First-principles data

an interstitial N atom beneath the θ-CuAl2(001) surface with Al termination (the most weakly bound atom of an adsorbed layer of 5.5 N atoms/nm² (4 per cell), with the others left on the surface, most stable site 2.15 to 4.3 Å deep) was studied in r²SCAN+rVV10 on rescaled rev-vdW-DF2 geometries (remark: the same calculation in rev-vdW-DF2 missed its lab check on pure metals), where its ΔE vs. N(ads) equals 0.72 eV.